Relaxed structures from a DFT study of the reaction O-H* + In(NMe2)3 → O-In(NMe2)2* + HNMe2 (first ligand exchange) on hydroxylated α-Al2O3(0001), with 15.3 bridging OH per nm²

They can include metastable forms, forms that only their symmetry keeps from distorting, and reference structures, such as a clean host or a free molecule. Many lattices were held, and may come from another functional. Learned potentials proposed many of the starting structures, and made any amorphous part.

A slab (49 Al, 4 C, 32 H, 1 In, 2 N and 84 O atoms), relaxed in r2SCAN+rVV10 with the first 35 atoms held:
172
Lattice="12.5758 0 0 -6.2879 10.891 0 0 0 25" pbc="T T F"
Al 0.001 0 6
Al 8.085 1.556 6
Al 3.594 3.112 6
Al -0.897 4.668 6
Al 7.187 6.224 6
Al 2.696 7.78 6
Al -1.796 9.335 6
O 11.002 0.59 6.137
O 1.299 1.069 6.137
O 3.871 1.453 6.137
O 6.511 2.146 6.137
O 9.383 2.625 6.137
O -0.621 3.009 6.137
O 2.019 3.702 6.137
O 4.892 4.181 6.137
O 7.464 4.565 6.137
O -2.472 5.258 6.137
O 0.401 5.737 6.137
O 2.972 6.121 6.137
O 5.612 6.814 6.137
O -4.091 7.293 6.137
O -1.519 7.677 6.137
O 1.121 8.369 6.137
O 3.994 8.848 6.137
O 6.565 9.233 6.137
O -3.37 9.925 6.137
O -0.498 10.404 6.137
O 2.074 10.789 6.137
Al 5.391 1.038 7.002
Al 0.899 2.594 7.002
Al 8.984 4.149 7.002
Al 4.492 5.705 7.002
Al 0.001 7.261 7.002
Al -4.491 8.817 7.002
Al 3.594 10.373 7.002
Al 2.694 0.517 7.279
Al 10.78 2.073 7.279
Al 6.291 3.631 7.277
Al 1.797 5.191 7.276
Al -2.694 6.743 7.277
Al 5.39 8.298 7.279
Al 0.9 9.854 7.278
O 4.272 0.071 8.283
O 6.785 0.56 8.277
O 9.601 0.932 8.278
O -0.214 1.621 8.283
O 2.295 2.116 8.285
O 5.106 2.488 8.282
O 7.872 3.175 8.28
O 10.385 3.667 8.28
O 0.617 4.041 8.281
O 3.379 4.73 8.272
O 5.891 5.221 8.275
O 8.704 5.596 8.277
O -1.118 6.292 8.274
O 1.396 6.786 8.271
O 4.212 7.155 8.271
O 6.974 7.843 8.277
O -3.094 8.34 8.275
O -0.288 8.716 8.274
O 2.479 9.404 8.274
O 4.992 9.893 8.275
O -4.776 10.268 8.281
Al 3.595 3.117 9.139
Al -0.899 4.672 9.147
Al 7.193 6.219 9.148
Al 8.09 1.551 9.151
Al 2.698 7.784 9.158
Al -1.8 9.335 9.151
Al 6.284 10.885 9.154
Al 5.389 1.039 9.607
Al 0.897 2.591 9.604
Al 8.988 4.144 9.61
Al 4.5 5.714 9.597
Al -0.004 7.276 9.6
Al -4.5 8.809 9.61
Al 3.589 10.363 9.612
O 0.199 5.629 10.434
O 2.969 6.336 10.414
O 5.814 6.692 10.449
O 1.303 8.267 10.448
O 8.358 0.125 10.457
O 11.186 0.47 10.468
O 1.104 0.963 10.475
O 3.854 1.682 10.468
O 6.694 2.036 10.464
O 9.203 2.517 10.469
O -0.606 3.219 10.48
O 2.204 3.608 10.482
O 4.704 4.078 10.468
O 7.471 4.783 10.46
O -2.277 5.132 10.469
O 8.313 7.181 10.463
O -1.52 7.906 10.459
O 3.798 8.736 10.457
O 6.556 9.443 10.465
O -3.191 9.81 10.464
O -0.693 10.305 10.465
Al 1.783 5.264 11.316
Al 2.68 0.508 11.37
Al 10.787 2.061 11.395
Al 6.303 3.628 11.383
Al -2.673 6.732 11.386
Al 5.368 8.261 11.414
Al 0.901 9.852 11.381
Al 8.066 1.575 11.721
Al 3.59 3.127 11.693
Al -0.888 4.669 11.72
Al 7.181 6.242 11.71
Al -1.822 9.364 11.722
Al 6.242 10.85 11.723
Al 2.662 7.788 11.753
O 4.217 7.32 12.512
O 4.039 0.012 12.615
O 6.934 0.451 12.604
H 4.802 0.618 12.639
O 9.605 1.103 12.564
O 2.383 2.071 12.616
O 5.108 2.645 12.559
O 7.658 3.097 12.627
O -1.993 3.538 12.616
O 0.7 4.311 12.619
O 6.037 5.111 12.586
H 4.036 5.251 12.589
O 8.723 5.758 12.565
O -1.279 6.202 12.606
O 1.55 6.653 12.566
H -0.504 6.798 12.607
O 6.778 7.749 12.624
O -2.926 8.214 12.616
H 7.53 8.363 12.638
O -0.283 8.898 12.564
O 2.258 9.331 12.623
O 5.114 9.746 12.598
H 3.035 9.918 12.642
O -4.764 10.449 12.554
O -0.451 1.461 12.665
H 1.069 3.418 12.685
H 8.403 3.724 12.656
O 3.251 4.661 12.655
H 0.397 1.907 12.762
H 7.339 0.154 13.424
H 6.389 4.863 13.446
H -2.502 7.923 13.429
H 9.784 1.32 13.48
H 2.736 1.776 13.462
H 5.303 2.868 13.47
H -1.627 3.267 13.463
H 8.865 6.039 13.47
H 4.264 7.11 13.496
H -0.097 9.14 13.472
H 5.387 9.417 13.458
H -4.566 10.565 13.482
In 2.024 5.648 14.283
H -0.828 4.721 14.687
N 3.808 6.588 15.029
H 4.887 4.794 15.194
H 2.922 8.483 15.177
H 5.804 6.253 15.623
C -0.435 4.451 15.669
N 1.005 4.572 15.698
C 4.811 5.773 15.683
C 3.619 7.845 15.732
H 4.574 8.396 15.809
H -0.757 3.42 15.908
H -0.927 5.111 16.406
H 4.61 5.592 16.754
H 3.242 7.726 16.763
C 1.522 4.481 17.045
H 2.61 4.581 17.054
H 1.277 3.501 17.487
H 1.107 5.247 17.726
